We ran rev-vdW-DF2 on Pd2Ge3 in No. 194 and found that its ΔHf is -0.25 eV/atom. We ran PBEsol on Bi4SnTe4 in C2/m and found that its ΔHf is -0.12 eV/atom. When CdGe3Zn2O6 in No. 35 is calculated with r2SCAN+rVV10, the ΔHf is -1.11 eV/atom. We ran HSE06 on MgHgTe2 in No. 15 (remark: doubtful: it includes the strain energy of another functional's geometry) and found that its ΔHf is -0.56 eV/atom. We ran PBEsol on U2Pt2In in No. 127 (remark: not the ground state) and found that its ΔHf is -0.40 eV/atom. When FeHg2Al3Ga3 in No. 189 is calculated with MACE-MPA-0 (machine-learned potential), the ΔHf is -0.01 eV/atom. We ran PET-OMat-S (machine-learned potential) on La8As2Te4SeS in No. 12 and found that its ΔHf is -1.74 eV/atom. We ran r²SCAN on Rb2SrCdSb2 in No. 115 and found that its ΔHf is -0.76 eV/atom. When TiMo3Se6Te2 in No. 44 is calculated with rev-vdW-DF2, the ΔHf is -0.63 eV/atom. We ran HSE06 on VSiC2 in No. 156 (remark: doubtful: it includes the strain energy of another functional's geometry) and found that its ΔHf is -0.03 eV/atom. When CaMgAg2Au3 in No. 5 is calculated with MACE-MPA-0 (machine-learned potential), the ΔHf is -0.47 eV/atom. We ran PBEsol on Na3Sr3Sb2Bi in P-62m and found that its ΔHf is -0.81 eV/atom. We ran rev-vdW-DF2 on Pb2HgS2Cl2 in No. 12 and found that its ΔHf is -0.75 eV/atom. We ran SevenNet-0 (machine-learned potential) on TiNiAgAl in No. 216 and found that its ΔHf is -0.17 eV/atom. We ran HSE06 on Pd4Co4Si3Ge in No. 107 (remark: doubtful: a missing or small moment may come from starting with too little spin, or none) and found that its ΔHf is -0.36 eV/atom. We ran PBEsol on SnSi6CGe6 in No. 8 and found that its ΔHf is 0.14 eV/atom. We ran rMS-RPBEl on PuIn2 in P6/mmm (remark: not the ground state) and found that its ΔHf is -0.34 eV/atom. We ran rev-vdW-DF2 on Bi4Ga4Se8TeS3 in Pm and found that its ΔHf is -0.43 eV/atom. When Sr2AgTl in P21/m is calculated with r²SCAN, the ΔHf is -0.36 eV/atom. We ran r²SCAN on Hg2Cd6S7Se in No. 156 and found that its ΔHf is -0.64 eV/atom. We ran vdW-DF on Cu3NbSe3Te in R3m and found that its ΔHf is -0.42 eV/atom. We ran HSE06 on anti-CdI2-type Ti2O and found that its ΔHf is -1.92 eV/atom. When Zr3MoC4 in I4/mmm is calculated with r²SCAN, the ΔHf is -0.76 eV/atom. We ran r2SCAN+rVV10 on Ta4ReTe10 in No. 8 and found that its ΔHf is -0.33 eV/atom.